{"formula": "ordered Mg0.5Cd0.5Se", "sg": "#26", "case": "Zn_Cd defect, 1 in 8", "xc": "HSE", "calculated widest gap near the Fermi level [eV]": 2.586, "calculated gap between filled and empty levels [eV]": 2.586}